We ran HSE on the complex formed by a Be atom occupying a Si lattice site and a vanadium atom occupying a Si lattice site in 4H-silicon carbide [P6_3mc] (4H, charge 0, S = 1/2, hexagonal and quasi-cubic Si sites, approx. C1 symmetry) and found that its net spin magnetization summed over all Be sites is 0.06 electrons, its net spin magnetization summed over all C sites is 0.89 electrons, its net spin magnetization summed over all Si sites is 0.04 electrons and its net spin magnetization summed over all V sites is 0.01 electrons.
When the complex formed by a Fe atom occupying a Ga lattice site and a Be interstitial defect in wurtzite gallium nitride [P6_3mc] (charge state +1, S = 2, approximately Cs symmetry) is calculated with DD-PBE0 on HSE06 geometries, the net spin magnetization summed over all Be sites is 0.00 electrons, the net spin magnetization summed over all Fe sites is 3.54 electrons, the net spin magnetization summed over all Ga sites is 0.08 electrons and the net spin magnetization summed over all N sites is 0.38 electrons.